Calculated properties

Dicobalt hexacarbonyl tert-butylacetylene adsorbed on a full inhibitor layer of butanethiol (bound by BuSH → C4H9S* + ½ H2; 5.7 per nm²) on bare Ru(0001) (1.57 nm² cell, gas at 10 Pa) was studied in transition-state theory on rev-vdW-DF2//r2SCAN+rVV10 (remark: not checked against measurements; with estimated vibrations), where its common logarithm of the fraction of sites occupied by the intact molecule at equilibrium at 250 °C, disregarding reactions equals -10.1.
RuO4 adsorbed on a full inhibitor layer of (dimethylamino)dimethyl(octyl)silane (bound by SiMe2(nOct)(NMe2) + H* → SiC10H23* + C2H7N; 2.8 per nm²), less one molecule per cell, on amorphous SiO2 surface with an OH density of 4.1 nm⁻² (1.45 nm² cell, gas at 10 Pa) was studied in transition-state theory on HSE06-D3(BJ)//r2SCAN+rVV10 (remark: not checked against measurements; a better pose may have been missed; one patch of a glass that a learned potential made; the reference layer relaxed to a lower form; the slab has a lower form; with estimated vibrations), where its common logarithm of the fraction of sites occupied by the intact molecule at equilibrium at 250 °C, disregarding reactions equals -7.5.
Tricarbonyl(trimethylenemethane)ruthenium adsorbed on a full inhibitor layer of isopropanol (bound by iPrOH → C3H7O* + ½ H2; 3.4 per nm²), less one molecule per cell, on bare Cu(111) (1.48 nm² cell, gas at 10 Pa) was studied in transition-state theory on r2SCAN+rVV10 (remark: not checked against measurements; it binds more strongly between the inhibitors; rates may be too high at low temperature; the inhibitors move aside, over an unknown barrier; with estimated vibrations), where its common logarithm of the fraction of sites occupied by the intact molecule at equilibrium at 250 °C, disregarding reactions equals -10.3.
Within transition-state theory on r2SCAN+rVV10, MoCl5 adsorbed on a full inhibitor layer of butyltrihydroxysilane (bound by Si(nBu)(OH)3 + NH2* → SiC4H11O3* + NH3; 3.4 per nm²) on a-Si3N4 with 4.3 NH2/nm² and 4.3 NH/nm² (1.16 nm² cell, gas at 10 Pa) (remark: not checked against measurements; its electronic state is in doubt; one patch of a glass that a learned potential made; the slab has a lower form; with estimated vibrations) is found to have a common logarithm of the fraction of sites occupied by the intact molecule at equilibrium at 400 °C, disregarding reactions of -9.2.